DFT results

* tetragonal ordered Hg0.5Cd0.5C2N2S2 (I-4), under uniaxial strain of +3% in the [100] direction, other dimensions fixed: DFT-PBEsol strain energy 1.080 meV/atom, uniaxial normal stress (compression negative) 0.530 GPa